Simulation summary

CaAuInGa intermetallic [Cmc2_1, no. 36]
functional: DFT-r2SCAN
CIE L*: 80
color coordinate a*: 0.00
CIELAB b* (+ yellow, − blue): -2
chroma in the CIE L*a*b* colour space: 2

YNi2Cu3 [P6/mmm]
functional: DFT-r2SCAN
CIE L*: 81
color coordinate a*: -2
CIELAB b* (+ yellow, − blue): 0.00
chroma in the CIE L*a*b* colour space: 2

Au3Zn4 intermetallic [Immm, no. 71]
functional: DFT-r2SCAN
CIE L*: 88
color coordinate a*: 2
CIELAB b* (+ yellow, − blue): 5
chroma in the CIE L*a*b* colour space: 5

LaPtCuSi2 [I-4m2]
functional: DFT-r2SCAN
CIE L*: 72
color coordinate a*: -2
CIELAB b* (+ yellow, − blue): 0.00
chroma in the CIE L*a*b* colour space: 2

LaCu3Au2 intermetallic [P6/mmm, no. 191]
functional: DFT-r2SCAN
CIE L*: 77
color coordinate a*: 2
CIELAB b* (+ yellow, − blue): 4
chroma in the CIE L*a*b* colour space: 4

scandium palladium silicide (ScPd2Si) [Pnma, no. 62]
functional: DFT-r2SCAN
CIE L*: 76
color coordinate a*: 2
CIELAB b* (+ yellow, − blue): 5
chroma in the CIE L*a*b* colour space: 5

La4Mg3Rh2 intermetallic [P2/m, no. 10]
functional: DFT-r2SCAN
CIE L*: 79
color coordinate a*: 0.00
CIELAB b* (+ yellow, − blue): 6
chroma in the CIE L*a*b* colour space: 6

strontium tin germanide (Sr4Sn5Ge2) [P2/m, no. 10]
functional: DFT-r2SCAN
CIE L*: 74
color coordinate a*: 1
CIELAB b* (+ yellow, − blue): -2
chroma in the CIE L*a*b* colour space: 2

Y2PdSi3 [Imm2]
functional: DFT-r2SCAN
CIE L*: 73
color coordinate a*: 0.00
CIELAB b* (+ yellow, − blue): -2
chroma in the CIE L*a*b* colour space: 2

SrMg4Ga [Cmcm]
functional: DFT-r2SCAN
CIE L*: 86
color coordinate a*: -2
CIELAB b* (+ yellow, − blue): -2
chroma in the CIE L*a*b* colour space: 3

Sr10Si10O [Immm, no. 71]
functional: DFT-r2SCAN
CIE L*: 66
color coordinate a*: 5
CIELAB b* (+ yellow, − blue): 0.00
chroma in the CIE L*a*b* colour space: 5

BaCa2Ga2Al2 intermetallic [R-3m, no. 166]
functional: DFT-r2SCAN
CIE L*: 80
color coordinate a*: -2
CIELAB b* (+ yellow, − blue): 2
chroma in the CIE L*a*b* colour space: 3

barium iron platinum oxide (Ba2FePtO6) [Fm-3m, no. 225]
functional: r2SCAN+U
CIE L*: 56
color coordinate a*: 5
CIELAB b* (+ yellow, − blue): 5
chroma in the CIE L*a*b* colour space: 7

PdAu2Sb6 [P-31m]
functional: r2SCAN+rVV10
CIE L*: 87
color coordinate a*: -1
CIELAB b* (+ yellow, − blue): 1
chroma in the CIE L*a*b* colour space: 1

Ti5TaAl4 intermetallic [P4/mmm, no. 123]
functional: DFT-r2SCAN
CIE L*: 80
color coordinate a*: -1
CIELAB b* (+ yellow, − blue): 3
chroma in the CIE L*a*b* colour space: 3

Ir3Zn2 intermetallic [R-3m, no. 166]
functional: DFT-r2SCAN
CIE L*: 83
color coordinate a*: 0.00
CIELAB b* (+ yellow, − blue): 0.00
chroma in the CIE L*a*b* colour space: 0.00